First-principles data

Compound & Symmetry & Functional & Remark & B/G & Longitudinal speed of sound [km s⁻¹] & Transverse speed of sound [km s⁻¹] & Debye-averaged speed of sound [km s⁻¹] & TD [K] & Minimum phonon thermal conductivity [W/m·K] \\
\hline
rhombohedral Mg4NiAu2 & #166 & r2SCAN & metallic, and in good metals electrons carry most of the heat & 2.31 & 4.12 & 2.16 & 2.41 & 274 & 0.68 \\
trigonal MgZrPd2Al2 & #164 & r2SCAN & metallic, and in good metals electrons carry most of the heat & 2.48 & 5.41 & 2.77 & 3.10 & 360 & 0.93 \\